{"compound": "monoclinic ZrO2", "space_group": "P21/c", "system": "Ta on Zr's site next to interstitial H, charge +1, spin 1/2, about C1 symmetry, nucleus: Zr with 7 O at 2.05 to 2.28 Å, 3.43 Å from the atom with the most spin", "method": "HSE", "remark": "not checked against measurements; this charge is never the stable one", "quadrupole coupling eQVzz/h of ⁹¹Zr [MHz]": -25.4, "field-gradient asymmetry η": 0.11}